Crystal	System	Method	Remark	Log10 of the rate of crossing the barrier in s⁻¹ (from the gas at 1 Torr, per free site, 400 °C)	Log10 of the rate of crossing the barrier in s⁻¹ (from the gas at 1 Torr, per free site, 600 °C)	Log10 of the rate of crossing the barrier in s⁻¹ (from the gas at 1 Torr, per free site, 800 °C)	Log10 of the rate of crossing the barrier in s⁻¹ (from the gas at 1 Torr, per free site, 1000 °C)
chlorine-terminated Si(001)-2×1 surface, in-plane strain −3.0% (positive = tensile)	reaction SiCl2(g) + Cl* → SiCl3* (insertion in a surface bond) at a surface Si atom, surface cell area 2.22 nm²	transition-state theory on RPBE//r2SCAN+rVV10	not checked against measurements	-8.0	-5.9	-4.5	-3.5